interstitial fluorine in low-density amorphous InGaZnO4 (4.75 g/cm³), fluoride site in the -1 state, F bound to 2 In (2.26, 2.28 Å), E_F at the CB edge, ref. ½F2 | HISS (remark: a learned potential made the glass; not checked against measurements; one site in one model) | defect formation energy E^f[X^q] for q = -1: -4.02 eV
silylated SiO2 (α-cristobalite, (101) face) with 2.4 –OSi(CH₃)₃ and 2.4 residual OH per nm², N atom (in C4H12N2Sn, which has no bond to the surface; bonded to 2 C and Sn; one of 2 alike) of reacted Sn(NMe2)4 (split into C4H12N2Sn (with no bond to the surface), C2H6N (on Si) and C3H9N (with CH3 from the slab, with no bond to the surface)), adsorbed at an areal density of 0.61/nm² | r2SCAN+rVV10 (remark: one of several forms of this termination; other products may be lower) | d_N-C: 1.44 Å | d_N-Sn: 2.08 Å | perpendicular height above the outermost heavy atom of the adsorbate-free substrate: 1.8 Å